{"formula": "TaNbAu3", "sg": "Cmcm", "xc": "r2SCAN+SOC", "remark": "doubtful: it includes the strain energy of another functional's geometry", "energy of mixing from Nb2Au3 and Ta2Au3 in the I4/mmm structure [meV/atom]": -1.863}